rutile TiO2 with 2 Al for Ti and 1 O vacancy in 8 formula units, lowest arrangement found, (110) film strained 50% of the way to the lattice of IrO2, space group Cm, the ideal rutile cell's axes a ≤ b | PBEsol on r2SCAN+rVV10 geometries (remark: this method missed its lab check) | optical relative permittivity parallel to a: 5.68 | high-frequency dielectric constant along b: 5.68 | high-frequency dielectric constant along c: 6.46
polar Pca2₁ Hf$_{0.5}$Zr$_{0.5}$O$_2$ containing Cr on 18.8% of cation sites together with compensating O-site vacancies on 4.69% of O sites, fully relaxed Hf$_{13}$Zr$_{13}$Cr$_6$O$_{61}$ supercell, one special quasi-random structure | hybrid DFT (HSE06) (remark: not checked against measurements) | cell length a: 5.208 Å | b-axis length: 5.028 Å | c-axis lattice constant: 5.059 Å
Al2O3 on cation-terminated In0.5Ga0.5As(001), In atom (bonded to 3 O at 2.09 to 2.35 Å and 2 As at 2.66 to 2.84 Å; 0.2 Å into the In0.5Ga0.5As from the interface) in a stack | r2SCAN ΔSCF on HSE06 geometries (remark: atoms' shifts narrowly missed their lab check; one small model of the interface; the alloy is an ordered stand-in) | In 3d CLS vs. mean BE inside In$_{0.5}$Ga$_{0.5}$As: 0.37 eV
tetragonal (P42/nmc) phase of Hf$_{0.5}$Zr$_{0.5}$O$_2$ doped with Ca on 3.12% of cation sites, with 1.56% of the O sites vacant for charge compensation, ε$_{xx}$ = ε$_{yy}$ = -2% referred to the polar phase's (111) plane, this phase's own lowest-energy orientation, one SQS realization, Zr$_{16}$Hf$_{15}$CaO$_{63}$ | DFT (LDA) (remark: not checked against measurements; the tetragonal cell is distorted, and is tetragonal only on average) | average high-frequency dielectric constant ε$_∞$: 5.30
bare W(110), MoO2Cl2 adsorbed on a full inhibitor layer of acetic acid (bound by AcOH → C2H3O2* + ½ H2; 7.4 per nm²), less one molecule per cell,, 1.48 nm² cell, gas at 10 Pa | transition-state theory on rev-vdW-DF2//r2SCAN+rVV10 (remark: not checked against measurements; the inhibitors move aside, over an unknown barrier; with estimated vibrations) | log10 of the equilibrium fractional coverage of the molecular (non-dissociated) precursor state at 400 °C, ignoring its reactions: -7.7
the gas-phase reaction Si(CH3)3(N(CH3)2) → Si(CH3)3(NCH3) + CH3 | a collision-limit estimate on r2SCAN-D4//PBE0-D3(BJ) with Lindemann falloff (remark: not checked against measurements) | common logarithm of an upper bound to k in s⁻¹ at 300 °C, N$_2$ bath gas at 100 Pa: -8.8
CaF$_2$(111) surface, reaction Ca(acac)* + F* → Ca vacancy + CaF(acac)(g) at a top Ca atom (originally bonded to 7 F), surface area of 1.52 nm² per cell | RPBE//r2SCAN+rVV10 (remark: not checked against measurements) | energy to desorb the etch product: 3.23 eV
In-deficient site (V_In) with added H close to the a-HfO$_2$/a-In$_2$O$_3$ interface, a-In$_2$O$_3$ side of interface 1, d = 3.0 Å | hybrid DFT (HSE06) (remark: one site in one model; its depth differs with its charge) | net spin magnetic moment in charge state +2: 2 μB | nearest-neighbor distance of the H atom, to O, charge state +2: 0.967 Å | q$_{IAO}$(H), charge state +2: 0.37 e | largest Hirshfeld-projected spin on any one atom, an O atom, charge state +2: 0.97 μB